Simulation summary

According to rev-vdW-DF2, the band of the antisymmetric deformation of CH3 bonded to N (12 modes per cell) at the reacting site after the step O-H* + HfCp(NMe2)3 → O-Hf(NMe2)3* + CpH on α-cristobalite SiO2(101) with 4.9 single silanols per nm² (1.6 nm² cell) (remark: not checked against measurements; the product may have lower forms) has an integrated IR absorption intensity per cell, polarised along the surface normal of 23 km/mol.